First-principles data

* Si3N4/GaN structure with polar interfaces, N vacancy (charge -1; 5.5 Å into the amorphous Si3N4 from the interface at the Ga face (0001) of GaN; nearest its centre are Si at 1.3 Å, N at 2.5 Å and N at 2.5 Å) in a stack: PBEsol on HSE06 geometries (remark: atoms' shifts narrowly missed their lab check; one small model of the interface; includes a wider rearrangement of the stack; atoms move off their sites; a bond of the stack has broken) initial-state Si 2p binding-energy shift caused by the defect (one atom 1.3 Å from the defect's centre) -0.87 eV, initial-state N 1s binding-energy shift caused by the defect (one atom 2.5 Å from the defect's centre, the lower in value of 2 sorts there) 0.32 eV, initial-state N 1s binding-energy shift caused by the defect (one atom 2.5 Å from the defect's centre, the higher in value of 2 sorts there) 0.68 eV, initial-state N 1s binding-energy shift caused by the defect (one atom 2.6 Å from the defect's centre) -1.05 eV, initial-state Si 2p binding-energy shift caused by the defect (one atom 2.6 Å from the defect's centre) -0.08 eV, initial-state N 1s binding-energy shift caused by the defect (one atom 2.8 Å from the defect's centre, the lower in value of 2 sorts there) -0.09 eV
* polar o-phase (Pca21) HfO2 (001) film with 4 layers of metal ions and vacuum on both sides, polar axis c, bare, faces named by its polarization as cut: r²SCAN+rVV10 (remark: this method missed its lab check; the film left that phase as it relaxed, and what it became depends on the search) change from the bulk in the spacing between cation layers 1 and 2 (counted from the polarization's positive face) 8.7 %, change from the bulk in the spacing between cation layers 2 and 3 (counted from the polarization's positive face) 10.6 %, change from the bulk in the spacing between cation layers 3 and 4 (counted from the polarization's positive face) 8.7 %
* clean Mo(110), tricarbonyl(trimethylenemethane)ruthenium adsorbed on a full inhibitor layer of acetylacetone (enol) (bound by Hacac → C5H7O2* + ½ H2; 3.3 per nm²), 1.54 nm² cell, gas at 10 Pa: transition-state theory on optB88-vdW//r²SCAN+rVV10 (remark: not checked against measurements; with estimated vibrations) log10 of the equilibrium fractional coverage by the intact molecule, ignoring reactions (250 °C) -8.1
* gaseous ZnH(OMe), name: hydrido(methoxo)zinc: ωB97M-V//ωB97X-D3(BJ) (remark: not checked against measurements) vertical ionization energy 9.71 eV, adiabatic ionization energy 9.30 eV
* Sn–O bond cleavage in Sn(OH)3-OSn(OH)2CH3 (tin-oxo photoresist cluster model) by HF in aqueous solution, 3 further explicit waters, etchant at 1 mol/L, a path on which the metal first binds the new group: LC-ωPBE-D3(BJ)/SMD//B3LYP-D4 (remark: this method missed its lab check; the change with temperature is unreliable; rough, as its top isn't a saddle; the metal has fewer neighbors than in many solids, so may react far more easily than its film; the metal may hold too few waters; ωB97M-V's barriers on metals are below measured ones; forms with a further bridge, which can be much lower, were left out) log10 of the Eyring rate per bond in s⁻¹ (80 °C, 1 mol/L of etchant) 7.4
* clean RuAl(110) with adsorbed SiH3(NiPr2), coverage 1.00 per nm², intact: vdW-DF2 (remark: the same calculation in r2SCAN+rVV10 missed its lab check; at best metastable, as a reacted form is lower in r2SCAN+rVV10) adsorption energy (negative if bound) -0.60 eV
* clean Ru(0001), reaction HfCl4 → HfCl3* + Cl* at a full inhibitor layer of N,N-dimethylaniline (bound by PhNMe2 → C8H10N* + ½ H2; 1.9 per nm²), 1.57 nm² cell, gas at 10 Pa: transition-state theory on optB88-vdW//r²SCAN+rVV10 (remark: not checked against measurements; from a constrained structure, not a true saddle; the inhibitors move aside, over an unknown barrier; the top may be a constrained point on the way into the layer; with estimated vibrations) Arrhenius activation energy of the reaction from the adsorbed state (250 °C) 1.35 eV, log10 of the rate constant of the reaction from the adsorbed state in s⁻¹ (250 °C) 0.0, log10 of the reverse rate constant in s⁻¹ (250 °C) 6.3, log10 of the forward rate per site in s⁻¹, ignoring the reverse reaction (250 °C) -6.9
* Ba_i in amorphous InGaZnO4, Fermi level at mid-gap: HSE06 on r²SCAN geometries (remark: not checked against measurements; a learned potential made the glass) most stable charge state 2 e
* gaseous GeCl(NH2)3, name: triaminochlorogermane: CCSD(T)//ωB97X-D3(BJ) (remark: not checked against measurements) vertical ionization energy 10.08 eV, adiabatic ionization energy 9.10 eV, adiabatic electron affinity 0.01 eV, anion vertical detachment energy 2.26 eV
* C2H4⁺ + WCl5 + 2e⁻ fragmentation channel of gas-phase WCl5(C2H4) under electron impact: r²SCAN-D4//ωB97X-D3(BJ) (remark: not checked against measurements) thermochemical threshold energy at 0 K 10.51 eV
* [AuCl(OH)(H2O)2]⁺(aq), square planar, singlet: ωB97M-V/SMD//B3LYP-D4 with 12 explicit outer waters total intrinsic atomic orbital charge on the outer waters 0.43 e
* Hf5NiSn3 (space group P63/mcm), r2SCAN structure: PBEsol + Boltzmann transport with a constant mean free path (remark: the same calculation in r2SCAN missed its lab check; a component's sign depends on the scattering that is assumed; so anisotropic that a polycrystal's value can lie far from the mean) ordinary weak-field Hall coefficient at 295 K (negative if electron-like) (field along a) -0.745 ×10⁻¹⁰ m³/C, ordinary weak-field Hall coefficient at 295 K (negative if electron-like) (field along c) 0.882 ×10⁻¹⁰ m³/C, ordinary weak-field Hall coefficient at 295 K (negative if electron-like) (averaged over directions) -0.203 ×10⁻¹⁰ m³/C